Simulation summary

MoCo4Ni3 (I4/mmm) (at 6 GPa) was studied in DFT-PBEsol, where its magnetization M equals 0.57 μB/atom. Within DFT-r2SCAN, BaSP2O8 (C2/m) is found to have a volume of 13.2 Å³ per atom. Within DFT-PBEsol, SnPd2SbBi2 (Cm) is found to have an E_form of -0.30 eV atom⁻¹. Si3ZrO8 (P-42m) was studied in DFT-PBEsol, where its calculated smallest direct gap equals 3.919 eV. Sr2Pt6Si (C2/m) was studied in PET-OMat-S (machine-learned potential), where its E_form equals -0.72 eV atom⁻¹. Within DFT-HSE06, Ba2Pt2Pd2P3 (I-4m2) is found to have a calculated bandgap energy of 0.00 eV. CrRu2 (C2/m) ((001) in-plane biaxial strain of -1.2%) was studied in DFT-PBEsol, where its calculated bandgap energy equals 0.00 eV. Within DFT-r2SCAN, GeC (P3m1) (at 20 GPa) is found to have a volume of 10.9 Å³ per atom. Within optB88-vdW, Pt4B (R-3m) (remark: doubtful: it includes the strain energy of another functional's geometry) is found to have an E_form of -0.12 eV atom⁻¹. Within PET-OMat-S (machine-learned potential), Na2ZrSeO6 (R-3) ((0001) in-plane biaxial strain of +1%) is found to have a volume of 11.6 Å³ per atom. Within HSEsol, Ga4Al2PSb5 (P3m1) (+2.25% uniaxial strain along [1-100], other dimensions held) is found to have a calculated bandgap energy of 0.23 eV. Within DFT-r2SCAN, PbSnSe3 (P4/mbm) is found to have a mass density of 6.741 g cm⁻³, a mean NN distance of 2.787 Å, an a of 7.070 Å, a c-axis lattice parameter of 5.547 Å and a mean distance between the selenium site and the 2 closest atoms of 2.690 Å.